DFT results

La4IrSe2S in P2/m, Te substituting for Se (site 2 of 2), 1 in 8; r2SCAN; DOS near EF (about ±0.4 eV) 0.675 states/eV per atom
Ta3NbV in C2/m, (100) face, 13.2 Å slab; HSE12s; calculated bandgap energy 0.0 eV
Mg2Sc2RhAg3 in I4/mmm; OFR2; DOS near EF (about ±0.4 eV) 0.588 states/eV per atom
La4Sn3PbO4 in I4mm; PBEsol; E_form -2.2 eV atom⁻¹
Pd3In in P63/mmc, neutral point defect V_{Pd}, supercell size: 24 atoms, chemical potential limit: Pd-rich; rVV10 (remark: doubtful: it includes the strain energy of another functional's geometry); formation enthalpy 0.7 eV
BaAgInP2 in C2/m, (001) face, 9.1 Å slab; HSE06; surface energy σ 0.3 J m-2
HfZrSnS6 in R3, 2D form, number of layers: 1; LDA; ionization energy 6.8 eV
BaPt4As6 in C2/c; rev-vdW-DF2; calculated maximum bandgap in the neighbourhood of the Fermi energy 0.215 eV; calculated HOMO-LUMO energy gap ΔEHL 0.215 eV
NbW4Mo in Amm2, (110) face, 7.8 Å slab; v2-sregTM; calculated bandgap energy 0.0 eV
MgYPt4Al2 in R-3m; PET-OMat-S (machine-learned potential) (remark: without LO-TO splitting); highest-frequency Γ mode without LO–TO splitting 369 cm-1
ordered In0.4Al0.6P0.4As0.6 in Cm, point defect Hg_{Al} (next to 1 As and 3 P), 1-in-15 replacement; PBEsol+D3(BJ) (remark: doubtful: it includes the strain energy of another functional's geometry); energy of substitution 1.9 eV
Co9Se8 in I4/mmm, neutral point defect V_{Se} (4-fold site), 34-site supercell; WC; DOS near EF (about ±0.4 eV) 0.770 states/eV per atom; spin polarization near the Fermi level -14.09 %; cell spin magnetic moment 4.375 μB; highest spin moment of any atom 1.334 μB
La2Nb2O5S2 in I4/mmm; PBEsol; DOS near EF (about ±0.4 eV) 0.354 states/eV per atom
V6Mo, (100)-oriented film, parent-cubic {332} orientation, thickness of about 9 Å, with replacement of the outermost vanadium by tantalum; PBEsol; avg. NN distance rNN 2.515 Å; height difference Δz between the highest and lowest atoms 8.010 Å; distance from a substituted site to the nearest host atom in the film 2.510 Å
MgZrN2 in I41/amd, (101) face, 8.0 Å slab; LDA; surface energy σ 1.8 J m-2
Mg2RuFeO6 in R3, neutral point defect Ru_{Fe}, 40-site supercell; r2SCAN (remark: doubtful); highest spin moment of any atom 3.923 μB
Pb3CdS4 in Imm2, (100) surface, 8.1 Å film; HSE12+SOC (remark: doubtful: it includes the strain energy of another functional's geometry); surface energy σ 0.2 J m-2
ilmenite NiTiO3, (11-20) face, 5.0 Å slab; HISS (remark: not the ground state); ionization energy 8.1 eV
Y2Rh2Au in P4/mbm, (100) face, 10.7 Å slab; PBEsol; work function 3.3 eV
tetragonal LaNbO4, point defect Al_{Nb}, 1-in-8 replacement; PBEsol; energy of substitution 5.3 eV
MgHfNiZn in F-43m, (110) surface, 11.1 Å film; HSE06; calculated bandgap energy 0.0 eV
MgAuBiTe3 in P21/m, (010) face, 8.8 Å slab; HSE06; EA 4.0 eV
two-layer pseudowollastonite (CaSiO3), vanadium at the Si position (site 1 of 2), 1-in-6 replacement; TM (remark: doubtful: it includes the strain energy of another functional's geometry); energy of substitution 2.1 eV
Pt2CuAl in P4/mmm; r²SCAN+D3(BJ)+SOC; DOS near EF (about ±0.4 eV) 0.210 states/eV per atom